{"compound": "scheelite HfGeO4", "method": "r²SCAN", "threshold energy for strong absorption (10 per micrometer) [eV]": 5.371, "589 nm reflectivity [%]": 12.45, "refractive index at 589 nm": 2.091, "k (589 nm)": 0.000, "refractive index at 193 nm": 2.636, "k (193 nm)": 0.412}